SiC [F-43m] (in tension along [111], other stresses relaxed) was studied in r2SCAN meta-GGA (remark: not checked against measurements), where its engineering strain at the peak of the tensile stress–strain curve equals 15 %.
Within RPBE, Al [Fm3̄m] (in tension along [210], other stresses relaxed) (remark: not checked against measurements) is found to have an engineering strain at the peak of the tensile stress–strain curve of 15 %.
MoS₂ [P6₃/mmc] (2H polytype, in tension along [2-1-10], other stresses relaxed) was studied in optB88-vdW (remark: not checked against measurements; the structure may change to another form before the highest stress), where its engineering strain at the peak of the tensile stress–strain curve equals 22.5 %.
NiSi [Pnma] (MnP-type structure, axes b < a < c, in tension along [011], other stresses relaxed) was studied in r2SCAN meta-GGA (remark: not checked against measurements; the structure may change to another form before the highest stress; the functionals may not fail in the same way; not well converged with the k-mesh, so an early peak may not be real; the crystal gives way abruptly), where its engineering strain at the peak of the tensile stress–strain curve equals 19.4 %.
Within r2SCAN meta-GGA, AlN [P6₃mc] (wurtzite structure, in tension along [10-11], other stresses relaxed) (remark: not checked against measurements) is found to have an engineering strain at the peak of the tensile stress–strain curve of 20 %.
TiN [Fm-3m] (in tension along [111], other stresses relaxed) was studied in r2SCAN meta-GGA (remark: not checked against measurements; in r2SCAN an instability sets in before the peak), where its engineering strain at the peak of the tensile stress–strain curve equals 42.5 %.
Si [Fd3̄m] (in tension along [111], other stresses relaxed) was studied in RPBE (remark: not checked against measurements), where its engineering strain at the peak of the tensile stress–strain curve equals 17.5 %.
Al₂O₃ [R3̄c] (corundum-type structure, in tension along [0001], other stresses relaxed) was studied in RPBE (remark: not checked against measurements; in r2SCAN an instability sets in before the peak), where its engineering strain at the peak of the tensile stress–strain curve equals 17.5 %.
Within DFT (PBEsol), NiAl [Pm3̄m] (in tension along [111], other stresses relaxed) (remark: not checked against measurements; in r2SCAN an instability sets in before the peak) is found to have an engineering strain at the peak of the tensile stress–strain curve of 25 %.
Within r2SCAN meta-GGA, HfO₂ [P2₁/c] (baddeleyite structure, axes a < b < c, β = 100°, in tension along [10-1], other stresses relaxed) (remark: not checked against measurements; the functionals may not fail in the same way) is found to have an engineering strain at the peak of the tensile stress–strain curve of 10.4 %.
Within r2SCAN meta-GGA, GeTe [R3m] (polar rhombohedral structure, in tension along [0001], other stresses relaxed) (remark: not checked against measurements; the functionals may not fail in the same way) is found to have an engineering strain at the peak of the tensile stress–strain curve of 11 %.
GaP [F4̄3m] (in tension along [110], other stresses relaxed) was studied in DFT (PBEsol) (remark: not checked against measurements), where its engineering strain at the peak of the tensile stress–strain curve equals 21.2 %.
Within DFT (PBEsol), MoSi₂ [I4/mmm] (C11b structure, in tension along [111], other stresses relaxed) (remark: not checked against measurements; in r2SCAN an instability sets in before the peak) is found to have an engineering strain at the peak of the tensile stress–strain curve of 17.5 %.
GaN [P6₃mc] (wurtzite structure, in tension along [2-1-10], other stresses relaxed) was studied in r2SCAN meta-GGA (remark: not checked against measurements), where its engineering strain at the peak of the tensile stress–strain curve equals 25 %.
Within r2SCAN meta-GGA, In [I4/mmm] (body-centred tetragonal structure, in tension along [110], other stresses relaxed) (remark: not checked against measurements; in r2SCAN the structure is unstable, or nearly so, even before it's strained; so low a stress is rough, and there may be a later peak; the functionals may not fail in the same way; earlier instabilities weren't tested; the crystal gives way abruptly) is found to have an engineering strain at the peak of the tensile stress–strain curve of 2.5 %.
Al3Sc [Pm-3m] (L12 structure, in tension along [111], other stresses relaxed) was studied in DFT (PBEsol) (remark: not checked against measurements), where its engineering strain at the peak of the tensile stress–strain curve equals 27.5 %.